monoclinic PdSeS [C2/m, #12] / r2SCAN meta-GGA / avg. Bader charge (Pd) 0.30 e / avg. Bader charge (Se) -0.09 e / avg. Bader charge (S) -0.21 e
orthorhombic La<sub>2</sub>Ga<sub>3</sub> [Cmce, #64] / r2SCAN meta-GGA / avg. Bader charge (La) 1.25 e / avg. Bader charge (Ga) -0.84 e
Zr3MoMn8 [P1] / r2SCAN meta-GGA / avg. Bader charge (Zr) 1.24 e / avg. Bader charge (Mo) -0.33 e / avg. Bader charge (Mn) -0.42 e
tetragonal Sc<sub>5</sub>Ni<sub>2</sub>Au [I4/mcm, #140] / r2SCAN meta-GGA / avg. Bader charge (Sc) 1.37 e / avg. Bader charge (Ni) -2.07 e / avg. Bader charge (Au) -2.64 e
Sr₃Y₂UP₆ [No. 12] / r2SCAN+rVV10 / avg. Bader charge (Sr) 1.42 e / avg. Bader charge (Y) 1.87 e / avg. Bader charge (U) 1.85 e / avg. Bader charge (P) -1.64 e
monoclinic Ru<sub>2</sub>Rh [Cm, #8] / r2SCAN meta-GGA / avg. Bader charge (Ru) 0.07 e / avg. Bader charge (Rh) -0.15 e
BaMg3Rh2 [Cmcm] / r2SCAN meta-GGA / avg. Bader charge (Ba) 1.05 e / avg. Bader charge (Mg) 1.34 e / avg. Bader charge (Rh) -2.53 e
monoclinic Y<sub>5</sub>Sc<sub>2</sub> [C2/c, #15] / r2SCAN meta-GGA / avg. Bader charge (Y) 0.23 e / avg. Bader charge (Sc) -0.58 e
tetragonal ZrMn<sub>3</sub>Ni<sub>12</sub> [P4/mmm, #123] / r2SCAN meta-GGA / avg. Bader charge (Zr) 1.56 e / avg. Bader charge (Mn) 0.68 e / avg. Bader charge (Ni) -0.30 e
monoclinic C<sub>10</sub>H<sub>11</sub>N<sub>3</sub>O [Cc, #9] / r2SCAN+rVV10 / avg. Bader charge (C) 0.30 e / avg. Bader charge (H) 0.11 e / avg. Bader charge (O) -1.22 e / avg. Bader charge (N) -1.00 e
monoclinic BaCoP<sub>2</sub>O<sub>7</sub> [P2<sub>1</sub>/c, #14] / r2SCAN+U / avg. Bader charge (Ba) 1.70 e / avg. Bader charge (Co) 1.47 e / avg. Bader charge (P) 3.87 e / avg. Bader charge (O) -1.56 e
K₃UTe₄ [No. 13] / r2SCAN+rVV10 / avg. Bader charge (K) 0.79 e / avg. Bader charge (U) 1.78 e / avg. Bader charge (Te) -1.04 e
orthorhombic KCeAgS<sub>3</sub> [Cmcm, #63] / r2SCAN+rVV10 / avg. Bader charge (K) 0.84 e / avg. Bader charge (Ag) 0.28 e / avg. Bader charge (Ce) 1.93 e / avg. Bader charge (S) -1.02 e
tetragonal RhPt<sub>6</sub>Cu<sub>2</sub> [P4<sub>2</sub>/mnm, #136] / r2SCAN meta-GGA / avg. Bader charge (Rh) 0.18 e / avg. Bader charge (Pt) -0.18 e / avg. Bader charge (Cu) 0.45 e
orthorhombic Nb<sub>13</sub>Au<sub>3</sub> [Amm2, #38] / r2SCAN meta-GGA / avg. Bader charge (Nb) 0.31 e / avg. Bader charge (Au) -1.32 e
Ba2InNpS6 [P21/c] / r2SCAN+rVV10 / avg. Bader charge (Ba) 1.53 e / avg. Bader charge (In) 1.46 e / avg. Bader charge (Np) 2.01 e / avg. Bader charge (S) -1.09 e
Sc3Zr2Bi3 [P63/mcm] / r2SCAN meta-GGA / avg. Bader charge (Sc) 1.30 e / avg. Bader charge (Zr) 0.84 e / avg. Bader charge (Bi) -1.86 e
monoclinic Mn<sub>2</sub>TiF<sub>8</sub> [C2/m, #12] / r2SCAN+U / avg. Bader charge (Mn) 1.69 e / avg. Bader charge (Ti) 2.60 e / avg. Bader charge (F) -0.75 e
monoclinic C<sub>8</sub>H<sub>8</sub>S<sub>4</sub> [P2<sub>1</sub>/c, #14] / r2SCAN+rVV10 / avg. Bader charge (C) -0.17 e / avg. Bader charge (H) 0.03 e / avg. Bader charge (S) 0.29 e
LiTeI4 [Cccm] / r2SCAN+rVV10 / avg. Bader charge (Li) 0.91 e / avg. Bader charge (Te) 0.60 e / avg. Bader charge (I) -0.38 e
trigonal KCeMgBr<sub>6</sub> [P-31c, #163] / r2SCAN+U / avg. Bader charge (K) 0.87 e / avg. Bader charge (Ce) 2.01 e / avg. Bader charge (Mg) 1.72 e / avg. Bader charge (Br) -0.77 e
orthorhombic Cu<sub>2</sub>PtGa [Pmmn, #59] / r2SCAN meta-GGA / avg. Bader charge (Cu) 0.15 e / avg. Bader charge (Pt) -0.91 e / avg. Bader charge (Ga) 0.62 e
K4Y3USe8 [R-3m] / r2SCAN+rVV10 / avg. Bader charge (K) 0.80 e / avg. Bader charge (Y) 1.97 e / avg. Bader charge (U) 1.86 e / avg. Bader charge (Se) -1.37 e
orthorhombic Ca<sub>3</sub>GaAlSn<sub>2</sub> [Imm2, #44] / r2SCAN meta-GGA / avg. Bader charge (Ca) 1.38 e / avg. Bader charge (Ga) -1.25 e / avg. Bader charge (Al) 0.70 e / avg. Bader charge (Sn) -1.79 e